SiO2 [Fddd], neutral O vacancy (site 2 of 2), 36-atom cell, Si-rich; PBE+D3(BJ) (remark: doubtful: it includes the strain energy of another functional's geometry); E_f 1.29 eV
trigonal ordered ZrS1.5Se0.5 [#156], Vac_S^{0} defect (site 2 of 3), 24-atom cell, from the pure elements; PBE+D3(BJ); E_f 2.56 eV
rhombohedral ordered Sn0.125Ge0.25Si0.625 [#160], Si_i^{0} defect, 32-atom cell, from the pure elements; DFT-r2SCAN (remark: doubtful: it includes the strain energy of another functional's geometry); E_f 3.53 eV
rhombohedral NiCoSi4 [#166], Si_Ni^{0} defect, 24-atom cell, from the pure elements; SevenNet-0 (machine-learned potential); E_f 2.28 eV
Ge3Si11 [Cm], neutral Ge vacancy (site 3 of 3), 56-atom cell, Ge-rich; DFT-PBEsol; E_f 3.36 eV
copper (Cu), C_i^{0} defect, 27-atom cell, from the pure elements; SevenNet-l3i5 (machine-learned potential); E_f 2.75 eV
rhombohedral In3Te4 [#166], Vac_Te^{0} defect (6-fold site), 28-atom cell, Te-rich; PET-OMAD-S (machine-learned potential) (remark: doubtful: it includes the strain energy of another functional's geometry); E_f 1.35 eV
chalcopyrite zinc germanium diarsenide, Vac_As^{0} defect, 32-atom cell, from the pure elements; SevenNet-0 (machine-learned potential); E_f 1.52 eV